1. gas-phase reaction cymene → cyclo[C(CH3)CHCHC(CHCH3)CHCH] + CH3, cymene: p-cymene: a collision-limit estimate on CCSD(T)//PBE0-D3(BJ) with Lindemann falloff (remark: not checked against measurements) log10 of an upper bound on the rate constant in s⁻¹ (300 °C, in 100 Pa of N2) -10.0